SG4 gives V5Ru6Zn(010) (Cmmm, orthorhombic) (t_film = 18.9 Å) (remark: doubtful: it includes the strain energy of another functional's geometry) a surface energy of 3.07 J/m2.
PBEsol gives ordered Cd0.2Hg0.4Zn0.4Te(010) (R3m, rhombohedral) (t_film = 4.5 Å) a surface energy of 0.19 J/m2.
r²SCAN gives Hf4AuZnC2(11-20) (P-6m2, hexagonal) (t_film = 4.9 Å) a surface energy of 2.20 J/m2.
r²SCAN gives BaNiSn(001) (P2_13, cubic) (t_film = 10.3 Å) a surface energy of 0.83 J/m2.
PBEsol gives Rb2NaAs(10-10) (P6_3/mmc, hexagonal) (t_film = 9.3 Å) a surface energy of 0.35 J/m2.
r²SCAN gives Cu2InSn(001) (Pmmn, orthorhombic) (t_film = 14.3 Å) a surface energy of 0.90 J/m2.
r²SCAN gives the (010) surface of Ca2Pd2Ga (C2/c) (5.6 Å film) a surface energy of 1.05 J/m2.
HSE06 gives La3NPBi(010) (P2_1/m, monoclinic) (t_film = 4.3 Å) (remark: doubtful: it includes the strain energy of another functional's geometry) a surface energy of 0.73 J/m2.
PBEsol predicts that Sr3Cu4Al2(110) (C2/m, monoclinic) (t_film = 8.0 Å) has a surface energy of 1.00 J/m2.
PBEsol predicts that Ag8P(100) (I4/mmm, tetragonal) (t_film = 8.6 Å) has a surface energy of 1.05 J/m2.
PBEsol predicts that CoGa2(010) (Cmcm, orthorhombic) (t_film = 12.6 Å) has a surface energy of 1.44 J/m2.
MS1 gives the (100) surface of BaIrCu (C2/m) (21.2 Å film) (remark: doubtful: it includes the strain energy of another functional's geometry) a surface energy of 0.52 J/m2.
PBEsol gives WZ AlAs(11-20) (t_film = 14.0 Å) a surface energy of 0.74 J/m2.
AM05 gives Au2Zn3(100) (Fdd2, orthorhombic) (t_film = 9.2 Å) (remark: doubtful: it includes the strain energy of another functional's geometry) a surface energy of 1.24 J/m2.
HSE06 gives Hf6C5O(010) (C2/m, monoclinic) (t_film = 9.8 Å) (remark: doubtful: it includes the strain energy of another functional's geometry) a surface energy of 4.50 J/m2.
PBEsol predicts that LaNiSnSi(001) (Cmcm, orthorhombic) (t_film = 6.5 Å) has a surface energy of 1.22 J/m2.
PET-OMAD-S (machine-learned potential) gives CaScB4(11-20) (P6/mmm, hexagonal) (t_film = 6.3 Å) a surface energy of 2.12 J/m2.
r²SCAN predicts that TiAg2Cu3Al4(010) (Cm, monoclinic) (t_film = 6.2 Å) has a surface energy of 1.18 J/m2.
HSE06 gives PdAu3In2(100) (C2/m, monoclinic) (t_film = 17.8 Å) (remark: doubtful: it includes the strain energy of another functional's geometry) a surface energy of 0.99 J/m2.
SG4 predicts that SrAu2ZnSn(100) (I-4m2, tetragonal) (t_film = 8.8 Å) (remark: doubtful: it includes the strain energy of another functional's geometry) has a surface energy of 0.86 J/m2.
MACE-MPA-0 (machine-learned potential) predicts that Mg3La2Co2(100) (C2/m, monoclinic) (t_film = 9.9 Å) has a surface energy of 0.58 J/m2.
SevenNet-0 (machine-learned potential) predicts that Ti2IrSi2(100) (P4/mbm, tetragonal) (t_film = 12.2 Å) has a surface energy of 1.82 J/m2.
PET-OMat-S (machine-learned potential) predicts that GeSb2Te4(10-11) (R-3m, rhombohedral) (t_film = 3.7 Å) has a surface energy of 0.28 J/m2.
r2SCAN+rVV10 predicts that the (110) surface of MgNi2H3 (Cmce) (9.9 Å film) (remark: doubtful: it includes the strain energy of another functional's geometry) has a surface energy of 1.29 J/m2.